Computed values

ordered Na0.5Li1.5Te (P-4m2, tetragonal) / PET-MAD-S 1.6+D3(BJ) (machine-learned potential) / elastic constant C44: 14.16 GPa / Poisson's ratio (Hill average): 0.269 / longitudinal speed of sound in a polycrystal: 3.697 km/s / transverse speed of sound in a polycrystal: 2.078 km/s / elastic Debye temperature: 237.2 K